At the r²SCAN+D3(BJ)-ATM level, Ti4Ir7Si6 (space group Im-3m) shows a density of states N(E) averaged over approximately EF ± 0.4 eV of 0.660 states/eV per atom.
At the LDA level, the (10-10) facet of Y3RhPd2Sn3 (space group P-62m) (19.5 Å thick layer) (remark: doubtful: it includes the strain energy of another functional's geometry) shows a surface energy of 1.62 J/m2.
According to r²SCAN+rVV10, a neutral missing Se atom (V_{Se}) in Cs2Mn3Se4 (space group Ibam) (periodic cell with 36 atoms) (remark: not the ground state) has a total magnetization of the cell of 60 μ_B and a highest spin moment of any atom of 4.561 μ_B.
According to PBEsol, the (110) surface of FeCoPdNi (space group P4mm) (5.4 Å film) has a vacuum work function of 4.79 eV.
At the HSE06 level, a (100) film of BaZn2Sb2 (about 13 Å thick (on the ordered crystal's own axes), with Hg for the outermost Zn) shows a density of states N(E) averaged over approximately EF ± 0.2 eV of 0.304 states/eV per atom.
According to SG4, Pd2PtSn4 (space group C2/m) (remark: doubtful: it includes the strain energy of another functional's geometry) has a mixing enthalpy with respect to R-3m Pt3Sn4 and R-3m Pd3Sn4 of 0.597 meV atom⁻¹.
According to r2SCAN, the (100) facet of LaRhPdSi2 (space group I-4m2) (8.3 Å thick layer) has a surface energy of 1.33 J/m2.
At the HSE06 level, a substitutional Be impurity at the Ga site (Be_{Ga}) in zinc-blende gallium phosphide (on 1 of 16 sublattice sites) shows a computed widest gap in the density of states around EF of 2.198 eV and a computed gap between the highest occupied and lowest unoccupied levels of 0.000 eV. Experiment gives GaP (F-43m) a band gap of 2.24 eV (p-type).